Calculated properties

Compound & Case & Method & Remark & Result \\
\hline
hexagonal GaN & Cd_Ga–Sn_Ga, charge state +1, total spin 1/2, point group approx. Cs & r2SCAN on HSE06 geometries & - & total spin population on the Cd atoms 0.04 electrons; total spin population on the Ga atoms -0.03 electrons; total spin population on the N atoms 1.00 electrons; total spin population on the Sn atoms 0.00 electrons \\
tetragonal TiSrO3 & Cd_Ti, q = -1, S = 1/2, approximately C1 symmetry & hybrid DFT (HSE06) & this charge is never the stable one; some of the distortion may be the host's own & total spin population on the Cd atoms 0.03 electrons; total spin population on the O atoms 1.03 electrons; total spin population on the Sr atoms -0.01 electrons; total spin population on the Ti atoms -0.04 electrons \\